Calculated properties

ordered Hf₀.₅Zr₀.₅O₂ (No. 7), O vacancy adjacent to an O vacancy (VO–VO), O site with Hf×2, Zr×2 at ⟨d⟩ = 2.19 Å plus O site with Hf×2, Zr×2 at ⟨d⟩ = 2.19 Å, spin moment 0 μB at q = 0, 1 μB at q = -1, metastable configuration for q = 0 | HISS (remark: one charge is never the lowest (negative U); from an extrapolated curve; such barriers missed their lab check, and real ones can be far lower) | classical barrier for electron capture at charge state 0 (configuration-coordinate diagram): 0.00 eV
monoclinic hafnium oxide (No. 14), substitutional Ca on the Hf site adjacent to an O vacancy (CaHf–VO), charge-state-specific ground-state geometry | r²SCAN (remark: its two charges lie on unlike sites or axes; not checked against measurements) | (0/-) thermodynamic transition level above the valence band edge: 3.49 eV | ∂(ε(0/-1) − E_VBM)/∂P: 5 meV/GPa | pressure coefficient of the (0/-1) transition level relative to the conduction band, as depth below the CBM: 0 meV/GPa
amorphous In-Ga-Zn oxide (In:Ga:Zn = 2:1:3), In atom (bonded to 5 O; 3.34 Å from the defect) at interstitial H (charge +1; as a hydroxyl; nearest metals Zn at 2.4 Å, In at 2.5 Å, Zn at 2.7 Å, In at 2.7 Å and Ga at 3.0 Å) | r²SCAN (remark: not checked against measurements; a learned potential made the glass; includes a lasting rearrangement of the glass; without the cell's charged background, about 0.2 eV higher per unit of positive charge; with the core hole its sign may differ) | initial-state In 1s core-level binding energy shift relative to the In average in the defect-free film: 0.28 eV | In 1s binding energy shift in the initial-state approximation, relative to the same atom without the defect: 0.04 eV
amorphous InGaO_x (In/Ga = 1/5), H atom (neighbours Ga at 1.58 Å (which has 5 O), Ga at 2.08 Å (3 O); nearest O at 2.45 and 2.56 Å) at an O vacancy holding one H (charge -1; as H on metal; the missing O was bonded to 4 Ga; nearest metals Ga at 1.4 Å, Ga at 1.8 Å, Ga at 2.3 Å, Ga at 2.5 Å and Ga at 3.3 Å) | r²SCAN (remark: such values missed their lab check, which had only other elements; a learned potential made the glass; it may ionize in a larger cell; metals trap two of the electrons, and in HSE06 such forms are almost never as stable as charge +1) | ²H C_Q: 0.074 MHz | quadrupolar asymmetry parameter η_Q: 0.14
diamond-cubic germanium (No. 227), vanadium interstitial, at the measured lattice, charge +2, spin 3/2, about Td symmetry, nucleus: V with 10 Ge at 2.58 to 2.86 Å, part of the defect and with the most spin | HSE06 | ∫(ρ↑ − ρ↓) dV over the atom's Voronoi cell: 2.624 electrons | s contribution to the site's PAW-sphere spin magnetisation: 0.021 electrons | net p-electron spin within the atom's projector augmented-wave sphere: 0.022 electrons | integrated d spin density inside the atomic PAW sphere: 2.366 electrons
one Ni interstitial in porous carbon-doped oxide (SiCOH) with a methyl-to-Si ratio of 2/3, in the +2 charge state, mean over the most stable site of each cell | r²SCAN (remark: this method missed its lab check; the glass is a bond-switching model) | first-neighbour distance of the Ni atom: 2.01 Å
non-crystalline In–Ga–Zn oxide with [In]:[Ga]:[Zn] = 1:3:6, O atom (bonded to 1 Ga and 2 Zn; 3.93 Å from the defect) at an O vacancy with one H 2.9 Å away (charge -1; as H on metal; the missing O was bonded to 1 Ga and 2 Zn; the metals nearest to the vacant site are Ga at 1.5 Å, Zn at 1.7 Å, Zn at 1.8 Å, Zn at 2.7 Å and Ga at 3.3 Å) | HSE06 on r2SCAN geometries (remark: such values missed their lab check; a learned potential made the glass; metals trap two of the electrons, and in HSE06 such forms are almost never as stable as charge +1) | ¹⁷O quadrupole coupling constant (C_Q): 5.80 MHz
reaction Ti(N(CH3)2)2Cl2* + Si* → Ti(N(CH3)2)2Cl* + SiCl* on Si/Ti-terminated C54-TiSi2(131) (axes a < b < c) | rev-vdW-DF2 (remark: this method puts whole depositions too far uphill) | reaction energy at infinite separation of the adsorbed species: 0.12 eV
dried amorphous SiO2, with strained, exposed Si and 1.4 free OH per nm², Zr atom (bonded to 3 N and 5 C, and to O of the surface) of intact adsorbed ZrCp(NMe2)3, coverage 0.69 per nm² | PBEsol ΔSCF on r2SCAN+rVV10 geometries (remark: not checked against measurements; one small patch, and a learned potential made the glass; the surface is metastable, as it has a lower form; partly dissociated, with a bond stretched by over 18%; at best metastable, as a reacted form is lower; less sure for a transition metal in a compound) | ΔBE Zr 3d5/2 vs. isolated ZrCp(NMe2)3 molecule (Zr bonded to 3 N and 5 C): 2.00 eV
clean Ni(111), etch step XeF2(g) → F (on 3 Ni) + XeF (on 2 Ni) (XeF2 breaking its Xe-F bond), surface unit cell of 0.83 nm² | RPBE//r2SCAN+rVV10 (remark: not checked against measurements) | reaction energy relative to the separated reactants: -1.27 eV
4H-SiC (P63mc), C on Si's site next to Mg on Si's site, 4H polytype, charge -2, C1 symmetry, local vibrational mode: the 3rd highest of 4, mostly of atoms other than the defect's C, in a phonon gap | PBEsol at r2SCAN's lattice (remark: its lab check passed, but had no case like this) | wave number within the harmonic approximation: 653 cm-1
single H adatom on the Ru(101̄0) surface | transition-state theory on RPBE with PBEsol's prefactor (remark: the same calculation in r2SCAN+rVV10 missed its lab check on barriers; the program warned about an electronic state; the slab's magnetism may be an artefact) | hopping rate per path in the easiest direction at 25 °C: 1e+11 s⁻¹ | hopping rate per path in the easiest direction at 100 °C: 2.7e+11 s⁻¹